We ran r2SCAN on the (021) surface of W2N3 (space group Cm) and found that its γ<sub>surf</sub> is 2.5 J m⁻².
We ran r2SCAN+rVV10 on tetragonal Sn(101) grown on orthorhombic MgB<sub>7</sub>(011) and found that its minimum distance across the interface d<sub>min</sub> is 2.38 angstrom and its interface dipole potential is -1.09 eV.
We ran r2SCAN+rVV10 on cubic Rh(100) grown on tetragonal SnO(001) (remark: this method failed a lab check: work of separation) and found that its ideal work of separation (W<sub>sep</sub>) is 2.70 J m⁻².
We ran r2SCAN+rVV10 on monoclinic TaSe<sub>3</sub>(001) grown on hexagonal WS<sub>2</sub>(0001) (remark: this method failed a lab check: work of separation) and found that its ideal work of separation (W<sub>sep</sub>) is 0.267 J m⁻².
When AlGaN (Al content 18.75%)/In<sub>0.125</sub>Al<sub>0.375</sub>Ga<sub>0.5</sub>N, (10−10) orientation, at the in-plane lattice constant of Al<sub>0.1875</sub>Ga<sub>0.8125</sub>N is calculated with HSE06 + SOC (remark: this method failed a lab check: barrier for holes), the valence band offset E<sub>v</sub>(Al<sub>0.1875</sub>Ga<sub>0.8125</sub>N) − E<sub>v</sub>(In<sub>0.125</sub>Al<sub>0.375</sub>Ga<sub>0.5</sub>N) is -0.107 eV.
When cubic Al(100) grown on cubic Mo(110), lattice match 3 is calculated with r2SCAN+rVV10, the ideal work of separation (W<sub>sep</sub>) is 4.11 J m⁻², the minimum distance across the interface d<sub>min</sub> is 2.55 angstrom and the ΔΦ (Al relative to Mo) is -0.414 eV.
We ran r2SCAN+rVV10 on cubic NbN(100) grown on cubic ThGe(100) and found that its ideal work of separation (W<sub>sep</sub>) is 1.81 J m⁻², its minimum distance across the interface d<sub>min</sub> is 2.44 angstrom and its ΔΦ (NbN relative to ThGe) is -0.534 eV.
We ran r2SCAN+rVV10 with HSE06 band edges on cubic GeTe(110) grown on orthorhombic Ca<sub>2</sub>SnO<sub>4</sub>(010) and found that its valence band offset E<sub>v</sub>(GeTe) − E<sub>v</sub>(Ca<sub>2</sub>SnO<sub>4</sub>) is 4.50 eV and its conduction band offset E<sub>c</sub>(GeTe) − E<sub>c</sub>(Ca<sub>2</sub>SnO<sub>4</sub>) is 0.309 eV.
We ran r2SCAN+rVV10 with HSE06 band edges on Te(10-10) on Ag2BaSnSe4(001) and found that its valence band offset E<sub>v</sub>(Te) − E<sub>v</sub>(Ag<sub>2</sub>BaSnSe<sub>4</sub>) is 0.0338 eV and its conduction band offset E<sub>c</sub>(Te) − E<sub>c</sub>(Ag<sub>2</sub>BaSnSe<sub>4</sub>) is -0.427 eV.
When Pm-3m Ca3SnO(110) on Fm-3m LiI(110), fit 2 is calculated with r2SCAN+rVV10, the ideal work of separation (W<sub>sep</sub>) is 0.471 J m⁻², the minimum distance across the interface d<sub>min</sub> is 2.68 angstrom and the interface dipole potential is 0.372 eV.
When Cmcm Y3Ge4(001) on C2/c Nb2O5(100) is calculated with r2SCAN+rVV10 with HSE06 band edges (remark: this method failed a lab check: a barrier's change between two metals on one substrate), the n-type Schottky barrier is 0.245 eV and the p-type Schottky barrier is 3.86 eV.
We ran r2SCAN+rVV10 on cubic CsPbCl<sub>3</sub>(100) grown on tetragonal ZnGa<sub>2</sub>Se<sub>4</sub>(001), lattice match 2 and found that its ideal work of separation (W<sub>sep</sub>) is 0.799 J m⁻², its minimum distance across the interface d<sub>min</sub> is 2.27 angstrom and its interface dipole potential is -1.85 eV.